First-principles data

Crystal, Case, Functional, Result
gas-phase reaction MoO2Br2 + cyclo[NHSiH2NHSiH2] → MoO(cyclo[NSiH2NHSiH2])(OH)Br2, second reactant: a molecular model of a silazane ring of two Si; surface modeled: silicon nitride, ωB97X-D3(BJ), Hirshfeld charge on the Mo in the first reactant 0.83 e
gas-phase addition reaction of MoO₂F₂ with Si₂H₆ giving MoO(SiH₃O)(SiH₃)F₂, -, ωB97X-D3(BJ), Hirshfeld charge on the Mo in the first reactant 1.10 e; Si-Si distance (reacting bond in the second reactant) 2.33 Å; Si-Si Mayer bond order (reacting bond in the second reactant) 0.95; Hirshfeld charge on the Si at the reaction site in the second reactant 0.2 e
the gas-phase reaction MoOF4 + HOSiH2OSiH2OH → Mo(OSiH2OSiH2OH)(OH)F4, second reactant: a molecular model of a pair of neighbouring silanols; surface modeled: silica, ωB97X-D3(BJ), Hirshfeld charge on the Mo in the first reactant 1.13 e; H-O distance (shorter reacting bond in the second reactant) 0.96 Å; H-O Mayer bond order (shorter reacting bond in the second reactant) 0.94; H-O distance (longer reacting bond in the second reactant) 0.97 Å; H-O Mayer bond order (longer reacting bond in the second reactant) 0.93
the gas-phase reaction MoOF4 + Si(CH3)(OSiH3)3 → Mo(OSi(OSiH3)3)(CH3)F4, second reactant: a molecular model of a methyl; surface modeled: a low-k organosilicate, ωB97X-D3(BJ), Hirshfeld charge on the Mo in the first reactant 1.13 e; Si-C distance (reacting bond in the second reactant) 1.84 Å; Si-C Mayer bond order (reacting bond in the second reactant) 1.22; Hirshfeld charge on the Si at the reaction site in the second reactant 0.57 e
gas-phase addition reaction of MoOCl₃ with HCl giving Mo(OH)Cl₄, -, ωB97X-D3(BJ), Hirshfeld charge on the Mo in the first reactant 0.76 e; H-Cl distance (reacting bond in the second reactant) 1.28 Å; H-Cl Mayer bond order (reacting bond in the second reactant) 0.99
gas-phase reaction MoOCl4 + HOSiH2OSiH2OH → Mo(OSiH2OSiH2OH)(OH)Cl4, second reactant: a molecular model of a pair of neighbouring silanols; surface modeled: silica, ωB97X-D3(BJ), Hirshfeld charge on the Mo in the first reactant 0.82 e; H-O distance (reacting bond in the second reactant) 0.97 Å; H-O Mayer bond order (reacting bond in the second reactant) 0.93